DFT results

We ran GGA-PBE on neutral nitrogen at an interstitial site (N_i) in platinum in Fm-3m (27-atom cell) and found that its maximum host-atom displacement Δr_max is 0.185 angstrom.

When neutral carbon at an interstitial site (C_i) in fluorite-type Al2Cu (24-atom cell) is calculated with GGA-PBEsol, the maximum host-atom displacement Δr_max is 0.358 angstrom.

When a neutral scandium self-interstitial (Sc_i) in ordered Sc0.5Al0.5N in P3m1 (36-atom cell) is calculated with GGA-PBE, the maximum host-atom displacement Δr_max is 1.424 angstrom.

When a neutral Al interstitial in ZrTaAlC in P-3m1 (32-atom cell) is calculated with GGA-PBE, the maximum host-atom displacement Δr_max is 0.902 angstrom.

We ran GGA-PBEsol on a neutral Cu interstitial in 4H-ZnS in P63mc (32-atom cell) and found that its maximum host-atom displacement Δr_max is 0.165 angstrom.

When a neutral Li interstitial in GaAl3N4 in Cm (32-atom cell) is calculated with GGA-PBE, the maximum host-atom displacement Δr_max is 0.159 angstrom.

We ran r²SCAN on a neutral vacant silicon site (Va_Si) (next to 1 C) in CSi3 in P3m1 (36-atom cell) and found that its maximum host-atom displacement Δr_max is 0.483 angstrom.

We ran GGA-PBEsol on neutral nitrogen at an interstitial site (N_i) in ScIrAs in P31m (27-atom cell) and found that its maximum host-atom displacement Δr_max is 0.351 angstrom.

When neutral copper at an interstitial site (Cu_i) in silicon dioxide in Pna21 (24-atom cell) is calculated with GGA-PBE, the maximum host-atom displacement Δr_max is 0.140 angstrom.

When a neutral gallium self-interstitial (Ga_i) in ordered In0.5Ga0.25Al0.25P in Pmm2 (32-atom cell) is calculated with GGA-PBEsol, the maximum host-atom displacement Δr_max is 0.112 angstrom.

We ran r2SCAN+D3(BJ) on a neutral tellurium self-interstitial (Te_i) in WSeTe in P63mc (24-atom cell) and found that its maximum host-atom displacement Δr_max is 2.658 angstrom.

When a neutral O interstitial in K2TaNbO6 in Amm2 (30-atom cell) is calculated with r²SCAN, the maximum host-atom displacement Δr_max is 0.700 angstrom.

We ran GGA-PBEsol on a neutral oxygen self-interstitial (O_i) in ordered Hf0.5Zr0.25Ti0.25O2 in Pm (24-atom cell) and found that its maximum host-atom displacement Δr_max is 0.528 angstrom.

We ran GGA-PBE on a neutral zinc self-interstitial (Zn_i) in ordered ZnS0.5Se0.5 in P-4m2 (32-atom cell) and found that its maximum host-atom displacement Δr_max is 0.122 angstrom.

We ran GGA-PBE on a neutral silicon self-interstitial (Si_i) in CdSiN2 in R3m (28-atom cell) and found that its maximum host-atom displacement Δr_max is 0.937 angstrom.

When neutral hydrogen at an interstitial site (H_i) in ordered SnS1.5Se0.5 in P3m1 (24-atom cell) is calculated with PBE+D3(BJ), the maximum host-atom displacement Δr_max is 0.136 angstrom.

We ran GGA-PBEsol on neutral hydrogen at an interstitial site (H_i) in Zr2PdNiSn2 in R3m (24-atom cell) and found that its maximum host-atom displacement Δr_max is 0.089 angstrom.

We ran GGA-PBE on a neutral Se interstitial in PbSnSSe in R3m (28-atom cell) and found that its maximum host-atom displacement Δr_max is 1.206 angstrom.

When a neutral antimony self-interstitial (Sb_i) in magnesium antimonide in C2/m (under -2% of biaxial strain in the (10-10) plane, 30-atom cell) is calculated with GGA-PBEsol, the maximum host-atom displacement Δr_max is 0.171 angstrom.

We ran r²SCAN on neutral copper at an interstitial site (Cu_i) in calcium orthoplumbate in Pbam (28-atom cell) and found that its maximum host-atom displacement Δr_max is 0.738 angstrom.

We ran GGA-PBEsol on neutral lithium at an interstitial site (Li_i) in ordered Al0.25In0.25Ga0.5P in I-42m (32-atom cell) and found that its maximum host-atom displacement Δr_max is 0.117 angstrom.

We ran GGA-PBE on a neutral oxygen self-interstitial (O_i) in ordered Mo0.5W0.5O3 in P4mm (32-atom cell) and found that its maximum host-atom displacement Δr_max is 0.218 angstrom.

We ran GGA-PBEsol on neutral hydrogen at an interstitial site (H_i) in CoNiSi4 in R-3m (24-atom cell) and found that its maximum host-atom displacement Δr_max is 0.181 angstrom.

When a neutral nitrogen self-interstitial (N_i) in wurtzite aluminum nitride (under -0.5% of biaxial strain in the (0001) plane, 36-atom cell) is calculated with GGA-PBEsol, the maximum host-atom displacement Δr_max is 0.713 angstrom.

When neutral fluorine at an interstitial site (F_i) in IGZO in R3m (28-atom cell) is calculated with GGA-PBEsol, the maximum host-atom displacement Δr_max is 0.217 angstrom.

When neutral nitrogen at an interstitial site (N_i) in ordered Ti2Ga0.5Al0.5C in P-6m2 (32-atom cell) is calculated with GGA-PBE, the maximum host-atom displacement Δr_max is 0.167 angstrom.

We ran GGA-PBEsol on a neutral oxygen self-interstitial (O_i) in Eu3Sb5O12 in I-43m (40-atom cell) and found that its maximum host-atom displacement Δr_max is 0.170 angstrom.

We ran DFT-LDA on a neutral vacant oxygen site (Va_O) (site 2 of 2) in ScCu2InO4 in P-3m1 (32-atom cell) and found that its maximum host-atom displacement Δr_max is 0.328 angstrom.

When neutral lithium at an interstitial site (Li_i) in NaCl-type rubidium bromide (32-atom cell) is calculated with r²SCAN, the maximum host-atom displacement Δr_max is 0.435 angstrom.

We ran GGA-PBEsol on a neutral mercury self-interstitial (Hg_i) in ordered Cd0.5Hg0.5S in Cm (under -2.4% of biaxial strain in the (10-10) plane, 32-atom cell) and found that its maximum host-atom displacement Δr_max is 0.267 angstrom.

When neutral copper at an interstitial site (Cu_i) in tin carbide in P63mc (32-atom cell) is calculated with r²SCAN, the maximum host-atom displacement Δr_max is 0.095 angstrom.

We ran GGA-PBE on neutral copper at an interstitial site (Cu_i) in AgTaS3 in Cmcm (30-atom cell) and found that its maximum host-atom displacement Δr_max is 0.181 angstrom.